DFT results

At the DD-PBE0 on HSE06 geometries level, F on O's site next to interstitial H in α-Al2O3 [R-3c] (charge +1, spin 1/2, about C1 symmetry, nucleus: O with 4 Al at 1.86 to 2.00 Å and 1 H at 2.00 Å, 2.0 Å from the atom with the most spin) (remark: this charge is never the stable one) shows an isotropic part of the ¹⁷O hyperfine tensor of -49.7 MHz, an axial component of the ¹⁷O hyperfine tensor, (A∥ − A_iso)/2 of -12.1 MHz, a ¹⁷O quadrupole coupling constant of 2.27 MHz and a Voronoi spin population of the atom of 0.066 electrons. According to DD-PBE0 on HSE06 geometries, a pair made of silicon on the hafnium site and an oxygen interstitial in monoclinic HfO2 (charge +1, spin 1/2, about C1 symmetry, nucleus: O with 3 Hf at 2.04 to 2.10 Å, 2.51 Å from the atom with the most spin) has an isotropic part of the ¹⁷O hyperfine tensor of -2.83 MHz, an axial component of the ¹⁷O hyperfine tensor, (A∥ − A_iso)/2 of -4.14 MHz, a ¹⁷O quadrupole coupling constant of 2.44 MHz and a Voronoi spin population of the atom of 0.021 electrons. At the PBEsol on HSE06 geometries level, a pair made of arsenic on the silicon site and phosphorus on the silicon site in alpha-quartz O2Si [P3_221] (charge -1, spin 1/2, about C1 symmetry, nucleus: O with 1 Si at 1.58 Å and 1 As at 2.07 Å, 2.07 Å from the atom with the most spin) (remark: this charge is never the stable one) shows an isotropic part of the ¹⁷O hyperfine tensor of 0.29 MHz, an axial component of the ¹⁷O hyperfine tensor, (A∥ − A_iso)/2 of -9.32 MHz and a Voronoi spin population of the atom of 0.058 electrons. At the r2SCAN on HSE06 geometries level, a pair made of a vacancy on the silicon sublattice and oxygen at an interstitial site in beta-N4Si3 (charge -3, spin 1/2, about Cs symmetry, nucleus: O with 1 N at 1.33 Å, part of the defect and with the most spin) (remark: in a test radical the isotropic part was over 25% off the all-electron value) shows an isotropic part of the ¹⁷O hyperfine tensor of -84.1 MHz and an axial component of the ¹⁷O hyperfine tensor, (A∥ − A_iso)/2 of -98.0 MHz. According to r2SCAN on HSE06 geometries, a vacancy of Y in cubic Y2O3 [Ia-3] (charge +2, spin 3/2, on the Y site with 6 O at a mean 2.28 Å, about C2 symmetry, nucleus: O with 3 Y at 2.28 to 2.40 Å, with the most spin, mean of 2 alike) (remark: the state is in doubt; the ground state is unsure; in a test radical the isotropic part was over 25% off the all-electron value) has an isotropic part of the ¹⁷O hyperfine tensor of -29.2 MHz and an axial component of the ¹⁷O hyperfine tensor, (A∥ − A_iso)/2 of -38.7 MHz. According to hybrid DFT (HSE06), a pair made of magnesium on the indium site and a vacancy on the indium sublattice in bixbyite In2O3 [Ia-3] (charge -1, spin 1/2, on the In site with 6 O at a mean 2.18 Å and the In site with 6 O at a mean 2.19 Å, about C1 symmetry, nucleus: O with 4 In at 2.16 to 2.26 Å, 3.61 Å from the atom with the most spin) has an isotropic part of the ¹⁷O hyperfine tensor of -5.20 MHz, an axial component of the ¹⁷O hyperfine tensor, (A∥ − A_iso)/2 of -3.01 MHz, a ¹⁷O quadrupole coupling constant of -1.28 MHz, a quadrupolar asymmetry parameter η_Q of 0.44, a Voronoi spin population of the atom of 0.016 electrons and an integrated s spin density inside the atomic PAW sphere of 0.001 electrons. At the DD-PBE0 on HSE06 geometries level, an oxygen divacancy in HfO4Zr [Pc] (polar orthorhombic phase, Hf and Zr in alternate (001) planes, charge +1, spin 1/2, on the O site with 1 Hf and 2 Zr at a mean 2.11 Å and the O site with 2 Hf and 2 Zr at a mean 2.19 Å, about C1 symmetry, nucleus: O with 2 Zr at 2.14 to 2.15 Å and 2 Hf at 2.15 to 2.29 Å, 2.14 Å from the atom with the most spin) shows an isotropic part of the ¹⁷O hyperfine tensor of -12.2 MHz, an axial component of the ¹⁷O hyperfine tensor, (A∥ − A_iso)/2 of -1.97 MHz, a ¹⁷O quadrupole coupling constant of -1.20 MHz and a Voronoi spin population of the atom of 0.013 electrons. At the hybrid DFT (HSE06) level, a pair made of aluminum on the gallium site and a vacancy on the gallium sublattice in GaInO4Zn [P2/m] (Ga and Zn ordered in rows, charge -2, spin 1/2, about Cs symmetry, nucleus: O with 1 Al at 1.81 Å and 2 Zn at 1.90 Å, 2.57 Å from the atom with the most spin) shows an isotropic part of the ¹⁷O hyperfine tensor of -29.4 MHz, an axial component of the ¹⁷O hyperfine tensor, (A∥ − A_iso)/2 of -23.9 MHz, a ¹⁷O quadrupole coupling constant of 3.17 MHz, a quadrupolar asymmetry parameter η_Q of 0.71, a Voronoi spin population of the atom of 0.143 electrons and an integrated s spin density inside the atomic PAW sphere of 0.005 electrons. According to hybrid DFT (HSE06), carbon on the oxygen site in wurtzite OZn [P6_3mc] (charge 0, spin 1, about C1 symmetry, nucleus: O with 4 Zn at 1.97 to 1.98 Å, 3.19 Å from the atom with the most spin) has an isotropic part of the ¹⁷O hyperfine tensor of -9.12 MHz, an axial component of the ¹⁷O hyperfine tensor, (A∥ − A_iso)/2 of -3.70 MHz, a ¹⁷O quadrupole coupling constant of -0.45 MHz, a quadrupolar asymmetry parameter η_Q of 0.68, a Voronoi spin population of the atom of 0.042 electrons and an integrated s spin density inside the atomic PAW sphere of 0.002 electrons. According to DD-PBE0 on HSE06 geometries, a vacancy on the germanium sublattice in rutile GeO2 (charge 0, spin 1, about Cs symmetry, nucleus: O with 1 O at 1.23 Å, part of the defect and with the most spin) (remark: a lower, rearranged state exists; the state is in doubt; the ground state is unsure) has an isotropic part of the ¹⁷O hyperfine tensor of -55.8 MHz, an axial component of the ¹⁷O hyperfine tensor, (A∥ − A_iso)/2 of 58.3 MHz, a ¹⁷O quadrupole coupling constant of -7.64 MHz and a Voronoi spin population of the atom of 1.209 electrons. At the hybrid DFT (HSE06) level, Fe on Ti's site in anatase TiO2 [I41/amd] (charge +1, spin 3/2, about D2d symmetry, nucleus: O with 3 Ti at 1.93 to 1.97 Å, 4.24 Å from the atom with the most spin, mean of 8 alike) (remark: a lower, rearranged state exists) shows an isotropic part of the ¹⁷O hyperfine tensor of -0.12 MHz, an axial component of the ¹⁷O hyperfine tensor, (A∥ − A_iso)/2 of -0.22 MHz, a ¹⁷O quadrupole coupling constant of -1.24 MHz, a quadrupolar asymmetry parameter η_Q of 0.59, a Voronoi spin population of the atom of 0.002 electrons and a N_p↑ − N_p↓ in the atom's PAW sphere of 0.001 electrons. At the hybrid DFT (HSE06) level, iron on the tin site in rutile O2Sn [P4_2/mnm] (charge +1, spin 3/2, about D2h symmetry, nucleus: O with 1 Fe at 1.90 Å and 2 Sn at 2.12 to 2.15 Å, 1.9 Å from the atom with the most spin, mean of 4 alike) (remark: the ground state is unsure) shows an isotropic part of the ¹⁷O hyperfine tensor of -5.71 MHz, an axial component of the ¹⁷O hyperfine tensor, (A∥ − A_iso)/2 of 6.36 MHz, a ¹⁷O quadrupole coupling constant of 7.66 MHz, a quadrupolar asymmetry parameter η_Q of 0.89, a Voronoi spin population of the atom of -0.012 electrons and an integrated s spin density inside the atomic PAW sphere of 0.001 electrons. According to PBEsol on HSE06 geometries, a vacancy on the oxygen sublattice in monoclinic O2Zr (charge +1, spin 1/2, on the O site with 3 Zr at a mean 2.09 Å, about C1 symmetry, nucleus: O with 3 Zr at 2.04 to 2.19 Å, 3.78 Å from the atom with the most spin) has an isotropic part of the ¹⁷O hyperfine tensor of -4.85 MHz, an axial component of the ¹⁷O hyperfine tensor, (A∥ − A_iso)/2 of -1.11 MHz, a ¹⁷O quadrupole coupling constant of 0.78 MHz and a Voronoi spin population of the atom of 0.031 electrons. According to hybrid DFT (HSE06), a vacancy of Si in HfSiO4 [I41/amd] (charge -2, spin 1, about C2 symmetry, nucleus: O with 2 Hf at 1.93 to 1.98 Å, 2.58 Å from the atom with the most spin, mean of 2 alike) (remark: this charge is never the stable one) has an isotropic part of the ¹⁷O hyperfine tensor of -7.58 MHz, an axial component of the ¹⁷O hyperfine tensor, (A∥ − A_iso)/2 of -2.12 MHz, a ¹⁷O quadrupole coupling constant of 1.74 MHz, a quadrupolar asymmetry parameter η_Q of 0.15, a Voronoi spin population of the atom of 0.033 electrons and an integrated s spin density inside the atomic PAW sphere of 0.002 electrons. According to hybrid DFT (HSE06), nitrogen on the oxygen site in B1 MgO (charge 0, spin 1/2, about D3d symmetry, nucleus: O with 6 Mg at 2.10 to 2.12 Å, 2.96 Å from the atom with the most spin, mean of 6 alike) has an isotropic part of the ¹⁷O hyperfine tensor of -6.31 MHz, an axial component of the ¹⁷O hyperfine tensor, (A∥ − A_iso)/2 of -4.47 MHz, a ¹⁷O quadrupole coupling constant of -0.32 MHz, a quadrupolar asymmetry parameter η_Q of 0.52, a Voronoi spin population of the atom of 0.024 electrons and an integrated s spin density inside the atomic PAW sphere of 0.001 electrons.